Task: estimate the r2SCAN with HSE06 band edges result for Fe on Ti's site in rutile TiO2 [P42/mnm] (remark: a charge may not be stable; this method missed its lab check on levels).
Answer: ZPL position for electron capture by a center of charge 0 2.22 eV, relaxation energy E_rel (electron capture, initial charge 0) 1.14 eV, mean phonon energy of the q → q − 1 electron-capture transition with q = 0 74 meV, lower bound on the HR factor for electron capture at charge 0 15.3, classical nonradiative multiphonon (NMP) barrier for electron capture in charge state 0 0.26 eV and spectral width of the emission at T = 300 K (e⁻ capture, initial q = 0) 0.72 eV